Simulation summary

| Compound | Symmetry | Theory | Shear modulus [GPa] | Young's modulus E [GPa] |
|---|---|---|---|---|
| NbV2Ga | #131 | r2SCAN meta-GGA | 68 | 176 |
| cubic GaV4S8 | - | r2SCAN meta-GGA | 51 | 126 |
| TlBiSe2 | Fd-3m | r2SCAN+rVV10 | 24 | 61 |
| LiBeGe14Bi | #216 | r2SCAN meta-GGA | 47 | 113 |
| phosphorus(V) nitride | #33 | r2SCAN meta-GGA | 88 | 200 |
| Cd4Nb2O9 | #165 | r2SCAN meta-GGA | 43 | 117 |
| LiNi2B2 | P4/mbm | DFT (PBEsol) | 100 | 259 |
| MoSbO4 | #109 | r2SCAN+U | 85 | 223 |